First-principles data

Sr6SiGeO2 [Imm2], at 2 GPa
functional: DFT (PBEsol)
remark: without LO-TO splitting
highest zone-center phonon: 367 cm-1

LaPRh [#109], uniaxial [110] strain of -1.6%
functional: r²SCAN+rVV10
density of states within about 0.2 eV of the Fermi level: 0.503 states/eV per atom
energy relative to the unstrained cell: 1.891 meV/atom
uniaxial stress, positive in tension: -1.954 GPa